Calculated properties

Q: What does DFT (LDA) give for Sc2AgCu (space group Cmcm, no. 63)?
A: The computed band gap is 0.00 eV.

Task: estimate the PBEsol0 result for Li2NaTaS4 (space group P-42m) (+1.5% biaxial strain in the (001) plane).
Answer: computed band gap 4.85 eV

Q: What does DFT-HSE06 give for Ag2Al2SO3 (space group Pc, no. 7)?
A: The computed band gap is 2.25 eV.

Task: estimate the WC result for LuMo5 (space group P4/mmm, no. 123) (+1% uniaxial strain along [100]).
Answer: computed band gap 0.00 eV

Q: What does HSE12s give for Hf2CuNi (space group Amm2, no. 38) (on the lattice of Hf2PtNi)?
A: The computed band gap is 0.00 eV.

Task: estimate the optB88-vdW result for ScGeS (space group P4/nmm, no. 129) (on the lattice of YGeS).
Answer: computed band gap 0.00 eV

Task: estimate the HSE12 result for TaRh (space group P4/mmm, no. 123).
Answer: computed band gap 0.00 eV
In experiments on TaRh (phase not stated), the band gap is 0 eV (a metal, no gap).

Q: What does SOGGA give for WIr2Ni (space group P4/mmm)?
A: The computed band gap is 0.00 eV.

Q: What does PBEsol+DMFT give for Mo2Co3Pt (space group P-6m2)?
A: The computed band gap is 0.00 eV.

Q: What does vdW-DF2 give for YCuZn (space group C2/m)?
A: The computed band gap is 0.00 eV.

Q: What does DFT-HSE06 give for ordered PdTe0.75Se1.25 (space group P3m1, no. 156)?
A: The computed band gap is 0.00 eV.

Q: What does DFT-HSE06 give for VNi6Bi (space group P4/mmm, no. 123)?
A: The computed band gap is 0.00 eV.